First-principles data

When AgBaF₃ (#221) is calculated with GGA-PBEsol (remark: doubtful: the gap is so narrow that the bands may be crossed or inverted), the calculated band gap is 0.03 eV.